DFT-r2SCAN predicts that a Ga-for-Ge substitution (site 1 of 2) in CdBeGe2As4 in I-4, tetragonal (1 out of 10) has a lattice constant a of 5.658 Å, a lattice constant c of 11.20 Å, a mean distance from the doped site to its 4 nearest neighbours of 2.469 Å and a change in volume per atom of -0.122 %. PET-OMat-S (machine-learned potential) predicts that a Si-for-In substitution in tetragonal InAgS2 (1 out of 8) has a substitution energy of 0.46 eV.